First-principles data

* RhPd7 (Fm-3m): PBE magnetic moment 0.00 μ_B/atom
* SrHf3O4N2 (P1): HSE06 computed VBM–CBM gap 4.88 eV